Computed values

SevenNet-l3i5 (machine-learned potential) predicts that CoPtNi2Si4 (space group Pm, No. 6) ((001) in-plane biaxial strain of -1%) has an energy relative to the unstrained cell of 1.562 meV/atom and a mean in-plane stress, positive in tension of -1.991 GPa.
GGA-PBE predicts that K3TiF7 (space group P4/mbm, No. 127) (remark: doubtful) has a hole mass (harmonic mean over directions) of 7.369 m_e.
GGA-PBE predicts that Al3B3N5As (space group Cm, No. 8) has a computed smallest direct gap of 1.128 eV.
r²SCAN gives B4N3P (space group Cm, No. 8) a computed smallest direct gap of 1.249 eV.
LDA predicts that In2Al4N5P (space group P3m1, No. 156) ((0001) in-plane biaxial strain of +1%) has a density of states within about 0.4 eV of the Fermi level of 0.042 states/eV per atom.
GGA-PBEsol gives Ni3Cu3Sn2 (space group Amm2) an energy of formation of -0.13 eV/atom.
GGA-PBE predicts that InGaAl2P3As (space group Pmm2, No. 25) has a lattice constant a of 4.007 Å, a lattice constant b of 8.029 Å, a lattice constant c of 5.669 Å, a density of 3.699 g/cm³ and a mean distance to the nearest neighbour of 2.416 Å.
r2SCAN+D3(BJ) gives SrCd2As2 (space group P-3m1, No. 164) a computed smallest direct gap of 0.759 eV.